Computed values

tetragonal YTi2Pt2 (I4/mmm, tetragonal)
functional: DFT-r2SCAN
field gradient Vzz (Pt): -12.5 ×10²¹ V/m²
field gradient's asymmetry (Pt): 0.00

a-Ge–Te–Se (8 at.% Ge, 32 at.% Te and 60 at.% Se)
functional: r2SCAN+rVV10
formation energy: 0.022 eV/atom

Pt3Sn contact on InGaP2(001)
functional: r2SCAN with HSE06 band edges
remark: this method failed its lab check
electron barrier: 0.95 eV
hole barrier: 0.78 eV

rhombohedral Ca2NiIr (R3m, rhombohedral)
functional: r2SCAN + SOC
orbital moments (spins along c, Ni): -0.006 μB
orbital moments (spins along c, Ir): 0.043 μB
orbital moments (spins along a, Ir): 0.079 μB

orthorhombic CrPtB (Cmcm, orthorhombic)
functional: DFT-r2SCAN
Curie Weiss temperature: -1910 K

tetragonal CrNi2Pt (P4/mmm, tetragonal)
functional: DFT-r2SCAN
field gradient Vzz (Pt): -5.11 ×10²¹ V/m²
field gradient's asymmetry (Pt): 0.00

V3WFe2 (P4/mmm)
functional: r2SCAN + SOC
magnetic anisotropy constant: -0.33 MJ/m³
magnetic anisotropy energy: -0.033 meV per magnetic atom

YCo3 contact on 4H-SiC(000-1)
functional: DFT-r2SCAN
interface energy: 0.81 J/m²

a-Fe–Ni–B (81 at.% Fe, 7 at.% Ni and 12 at.% B)
functional: DFT-r2SCAN
remark: a learned potential made the glass
Young's modulus: 135.995 GPa

TiIrPtZn (I-4m2)
functional: DFT-r2SCAN
field gradient Vzz (Ir): 10.7 ×10²¹ V/m²
field gradient's asymmetry (Ir): 0.00

triclinic MnPF (P-1, triclinic)
functional: r2SCAN shifted to the HSE06 gap
direct absorption at 589 nm: 22 per μm

chalcostibite CuSbS2 (Pnma)
functional: revTPSS
theoretical band gap: 0.66 eV
experiment: band gap = 1.5 eV (approximate)